First-principles data

A Sn-on-Si substitution in Al2Si2Sr3 in Immm (25% Sn doping) was studied in r²SCAN, where its density of states N(E) averaged over approximately EF ± 0.4 eV equals 0.293 states/eV per atom.

NbFeNiGa in I-4m2 was studied in r2SCAN+rVV10, where its formation energy per atom equals -0.16 eV/atom.

Within HSE, the (100) surface of Ag5F3Br2 in C2/m (20.6 Å film) is found to have a CBM depth below vacuum of 5.18 eV.

Within HSE, ordered ZnSe0.5Te0.5 in Cm is found to have a calculated maximum gap around the Fermi energy of 1.997 eV and a calculated E_gap (HOMO-LUMO) of 1.997 eV. Measurements on ZnSe0.5Te0.5 (alloy, F-43m) find a band gap of 2.12 eV.

Al2NbTa2W3 in C2 was studied in SCAN (remark: doubtful: it includes the strain energy of another functional's geometry), where its ΔE_mix vs. R32 Ta3W3Al2 and R32 Nb3W3Al2 equals 0.183 meV per atom.

Within optB88-vdW, a Pb-on-In substitution in BaHInSn in P3m1 (1-in-9 replacement) is found to have a calculated E_gap (HOMO-LUMO) of 0.000 eV.

A neutral H interstitial in BaRh2Zn in R3m (32-atom cell) was studied in GGA-PBEsol, where its density of states N(E) averaged over approximately EF ± 0.4 eV equals 0.785 states/eV per atom.

An As-on-Se substitution in FSeY in P-6m2 (5.56% As doping) was studied in r2SCAN0, where its net spin magnetization integrated over the cell equals 1 μ_B and its highest spin moment of any atom equals 0.328 μ_B.

The (010) surface of Li2TlCl3 in Immm (10.2 Å film) was studied in mBEEF, where its CBM depth below vacuum equals 2.64 eV.

Within PET-OMat-S+D3(BJ) (machine-learned potential), Ga3In3STe5 in Cm is found to have a softest optical mode frequency at q = 0 (negative if unstable) of 32.05 cm^-1.

The neutral S vacancy (site 3 of 3) in AlCdLa3S7 in P6_3 (24-atom cell, μi = μi(pure element)) was studied in GGA-PBEsol, where its defect formation enthalpy ΔHf equals 3.49 eV.

Within GGA-PBEsol, the (10-10) surface plane of Po3Ra2Sr in P-3m1 (17.4-Å-thick slab) is found to have a surface formation energy of 0.61 J/m2.

Within MS-PBEl, neutral S on the Se site (site 8 of 9) in SSe9Sn3Ti2 in P1 (calculated in a cell of 30 atoms) is found to have a density of states N(E) averaged over approximately EF ± 0.4 eV of 0.317 states/eV per atom.

Within HSE, the (001) surface plane of O2Sr in Immm (9.7-Å-thick slab) is found to have a surface formation energy of 0.66 J/m2.

Within SevenNet-0 (machine-learned potential), RuRh3 in P4/mmm is found to have a formation energy per atom of 0.03 eV/atom.

Within GGA-PBEsol, MgFeAlO4 in Imma (remark: not the ground state) is found to have an arithmetic mean of the Voigt and Reuss shear moduli of 87.44 GPa, a polycrystalline Young's modulus (Hill) of 226.7 GPa, a highest spin moment of any atom of 3.719 μ_B, a Poisson's ratio νH in the Hill approximation of 0.296, a longitudinal acoustic velocity (polycrystalline average) of 8.575 km s⁻¹ and a polycrystalline shear wave velocity of 4.615 km s⁻¹.

Bi2InO4F in C2/m was studied in GGA-PBEsol, where its formation energy per atom equals -1.56 eV/atom.

A neutral Ti vacancy in Ti4As3 in I-43d (28-atom cell, As-rich) was studied in PET-OMat-S (machine-learned potential), where its defect formation enthalpy ΔHf equals -0.34 eV.

AlAuCaSr in Amm2 was studied in GGA-PBEsol, where its polycrystalline shear wave velocity equals 1.624 km s⁻¹ and its Debye temperature ΘD from the average sound velocity equals 178.0 K.

A Nb-on-Al substitution (6-fold site) in Al3Pt2 in P-3m1 (1-in-18 replacement) was studied in r2SCAN-L (remark: doubtful: it includes the strain energy of another functional's geometry), where its substitution energy E_sub equals 2.45 eV.

CaGa2PdPt in P4/nmm was studied in PET-OMAD-S (machine-learned potential), where its elastic modulus C44 equals 28.03 GPa, its Poisson's ratio νH in the Hill approximation equals 0.408, its longitudinal acoustic velocity (polycrystalline average) equals 3.822 km s⁻¹, its polycrystalline shear wave velocity equals 1.504 km s⁻¹ and its Debye temperature ΘD from the average sound velocity equals 192.1 K.

The (10-10) surface of Sc6ZnTe2 in P-62m (13.3 Å film) was studied in BEEF-vdW, where its electron work function equals 3.63 eV.

The neutral Te vacancy (site 1 of 4) in Pb7Se3Te4 in P1 (42-atom cell, μi = μi(pure element)) was studied in r²SCAN, where its defect formation enthalpy ΔHf equals 2.34 eV.

Hg substituting for In (5-fold site) in Sr3In7Ga4 in P-1 (1 in 14) was studied in r²SCAN, where its density of states N(E) averaged over approximately EF ± 0.4 eV equals 0.345 states/eV per atom.